Simulation summary

Q: What does r²SCAN+rVV10 (on a learned potential's structures, which DFT didn't relax again where its forces were small, with any size correction from that potential's own relaxations) give for CaBa$_{2}$F$_{6}$ (P-3) (ion: Ca, by: vacancy, directions: 1)?
A: The Ca vacancy migration barrier is 0.45 eV.

Task: estimate the r²SCAN (on a learned potential's structures, which DFT didn't relax again where its forces were small, with any size correction from that potential's own relaxations) result for AlCoCaO$_{4}$ (P2$_{1}$/m) (ion: Ca, by: vacancy, directions: 1).
Answer: Ca vacancy migration barrier 0.43 eV

Task: estimate the r²SCAN (on a learned potential's structures, which DFT didn't relax again where its forces were small, with any size correction from that potential's own relaxations) result for Co$_{2}$CaO$_{4}$ (P2$_{1}$/m) (ion: Ca, by: vacancy, directions: 1).
Answer: Ca vacancy migration barrier 0.41 eV

Q: What does r²SCAN (on a learned potential's structures, which DFT didn't relax again where its forces were small, with any size correction from that potential's own relaxations) give for CaSeO4 (Cmce)?
A: The Ca vacancy migration barrier is 1.16 eV.

Q: What does r²SCAN (on a learned potential's structures, which DFT didn't relax again where its forces were small, with any size correction from that potential's own relaxations) give for calcium indate (Fd-3m) (ion: Ca, by: vacancy, directions: 1)?
A: The Ca vacancy migration barrier is 0.52 eV.

Task: estimate the r²SCAN+rVV10 (on a learned potential's structures, which DFT didn't relax again where its forces were small, with any size correction from that potential's own relaxations) result for Sn$_{2}$CaF$_{6}$ (P-1).
Answer: Ca vacancy migration barrier 1.04 eV